Simulation summary

We ran r2SCAN+rVV10 on ordered Rb0.8K1.2TlCl3 in C2/m and found that its volume is 27 Å³ per atom.
When BeB in P213 is calculated with DFT (r2SCAN), the volume is 7 Å³ per atom.
When SnLiTeI in Pmm2 is calculated with r2SCAN+rVV10, the volume is 30 Å³ per atom.
When Be4CaNaAs4 in Cmmm is calculated with r2SCAN+rVV10, the volume is 17 Å³ per atom.